DFT results

intermetallic Ti5Rh4Au (Pmmm) by r²SCAN → nearest neighbours (Ti–Rh) 2.62 Å, nearest neighbours (Ti–Au) 2.83 Å
intermetallic LaPd2Zn10 (Fmmm) by r²SCAN → calculated band gap 0.00 eV
Sr2Sb2O2Se3 (C2/m) by r²SCAN → distance to the next valence band 1.71 eV
intermetallic MnFe3Co4 (Im-3m) by r²SCAN → permittivity at 633 nm (ε1) -0.06, permittivity at 633 nm (ε2) 23